Simulation summary

clean GaN(10-10) surface, surface Ga atom (bonded to 4 N, and to Al of the adsorbate; 1.1 Å below the adsorbate-free surface's top heavy atom) beside reacted AlMe2(OiPr) (split into C4H10AlO (on Ga and N) and CH3 (on Ga)), θ = 1.01 nm⁻²
functional: r2SCAN+rVV10
remark: other products may be lower
minimum bond distance r_min(Ga–N): 1.87 Å
maximum Ga–N bond length: 1.98 Å
interatomic distance of the Ga-Al bond (substrate to adsorbate): 2.53 Å